[r²SCAN+rVV10] LaCoIn₅ [P4/mmm, No. 123]: density of states within about 0.4 eV of the Fermi level = 0.431 states/eV per atom
[hybrid DFT (HSE06)] Ag₃Sn [I4/mmm, No. 139], neutral Ag vacancy (VAg) (site 2 of 2), supercell of 32 atoms (remark: doubtful): density of states within about 0.4 eV of the Fermi level = 0.231 states/eV per atom
[HISS] Ba2CrO3F [P4/nmm], (100) surface, 9.8 Å film: largest spin moment on one atom = 2.533 μB
[M06-SX] Ba₂HgAsP [Cmc2₁, No. 36]: computed band gap = 0.75 eV